Computed values

Q: What does r2SCAN+rVV10 give for triclinic AgAu(OH)2 (space group P-1, triclinic)?
A: The net magnetic moment μ is 0.00 Bohr magnetons per atom.

Q: What does r2SCAN meta-GGA give for Ti3OsIr (space group Cmcm)?
A: The net magnetic moment μ is 0.00 Bohr magnetons per atom.

Task: estimate the r2SCAN meta-GGA result for Ti3MoN5 (space group P-1).
Answer: net magnetic moment μ 0.00 Bohr magnetons per atom

Task: estimate the r2SCAN+U result for triclinic TiSi2O5 (space group P1, triclinic) (remark: the magnetic order is undecided).
Answer: net magnetic moment μ 0.12 Bohr magnetons per atom

Task: estimate the r2SCAN meta-GGA result for orthorhombic LaNb2O6 (space group Pnma, orthorhombic) (remark: the magnetic order is undecided).
Answer: net magnetic moment μ 0.03 Bohr magnetons per atom

Task: estimate the r2SCAN meta-GGA result for orthorhombic ZrTa2Ge3 (space group Pbam, orthorhombic).
Answer: net magnetic moment μ 0.00 Bohr magnetons per atom

Q: What does r2SCAN+rVV10 give for monoclinic AgHf2Se4 (space group P2/c, monoclinic)?
A: The net magnetic moment μ is 0.00 Bohr magnetons per atom.

Q: What does r2SCAN meta-GGA give for tetragonal Ag4WO5 (space group P4212, tetragonal)?
A: The net magnetic moment μ is 0.00 Bohr magnetons per atom.

Task: estimate the HSE06 hybrid DFT result for FeSc3O6 (space group Pna21).
Answer: net magnetic moment μ 0.00 Bohr magnetons per atom

Q: What does r2SCAN meta-GGA give for trigonal Pd2VSe6 (space group P-3m1, trigonal) (remark: the magnetic order is undecided)?
A: The net magnetic moment μ is 0.12 Bohr magnetons per atom.

Q: What does r2SCAN+rVV10 give for monoclinic ZrVTe4 (space group P2/m, monoclinic)?
A: The net magnetic moment μ is 0.25 Bohr magnetons per atom.

Task: estimate the r2SCAN+rVV10 result for orthorhombic Sc2ZrO4F2 (space group Pbca, orthorhombic).
Answer: net magnetic moment μ 0.00 Bohr magnetons per atom

Task: estimate the r2SCAN+U result for tetragonal Ba2MnTaO6 (space group I4/mmm, tetragonal).
Answer: net magnetic moment μ 0.00 Bohr magnetons per atom

Task: estimate the r2SCAN+rVV10 result for orthorhombic Mo3O8 (space group Cmmm, orthorhombic).
Answer: net magnetic moment μ 0.00 Bohr magnetons per atom

Task: estimate the r2SCAN meta-GGA result for Cu2NiIn (space group Cmcm).
Answer: net magnetic moment μ 0.00 Bohr magnetons per atom

Q: What does r2SCAN+D4 give for β-TeO2 (space group Pbca)?
A: The net magnetic moment μ is 0.00 Bohr magnetons per atom.